Simulation summary

transition-state theory on r2SCAN+rVV10 run on methyl-functionalized amorphous SiO2 (model of SiOCH) with 2.8 Si-CH3/nm² and 1.4 OH/nm², SnCl4 adsorbed, 1.45 nm² surface unit cell, gas-phase pressure of 10 Pa (remark: not checked against measurements; one patch of a glass that a learned potential made; the slab may have a lower form) finished: log10 θeq of the intact molecule at 250 °C, neglecting reactions = -8.1